Simulation summary

| formula | case | theory | remark | Ir 4f7/2 core-level binding energy relative to EF (calibrated against one experimental peak) [eV] | Ir 4f7/2 binding energy shift relative to the substrate peak [eV] |
|---|---|---|---|---|---|
| Ir(111)-(2×2)-O (θ = 1/4, fcc sites) | surface Ir atom (bonded to 9 Ir, and to Cl of the adsorbate; 1.2 Å below the adsorbate-free surface's top heavy atom; one of 2 alike) beside intact adsorbed InCl3, coverage 0.98 per nm² | PBEsol ΔSCF on r²SCAN+rVV10 geometries | its lab check passed, but had no case like this; partly dissociated, with a bond stretched by over 18% | 60.50 | -0.31 |